Simulation summary

oxidative addition of the H₃Si–SiH₃ bond to AlF / OrbMol (a learned potential, on PBE0 structures) / ΔE_r: -40.48 kJ/mol / singlet-triplet energy gap ΔE_ST of the attacker: 70.23 kJ/mol